| formula | space group | method | ΔH_mix relative to CdGa4Sb4S (R3m) and CdGa4Sb4Te (R3m) [meV atom⁻¹] |
|---|---|---|---|
| monoclinic Cd2Ga8Sb8TeS | Pm, monoclinic | SG4 | -0.835 |